Calculated properties

According to Meep, on r²SCAN with the gap of HSE06, Zn$_2$SrN$_2$ (P$\bar{3}$m1) has a wire-grid polarizer extinction ratio at 193 nm of 31.3 dB and an optical transmission through the wire-grid polarizer (WGP) at 193 nm of 28 %. At the r2SCAN level, Hg$_2$CaSb$_2$ (I4$_1$/amd) shows an enthalpy of formation of -0.39 eV/atom.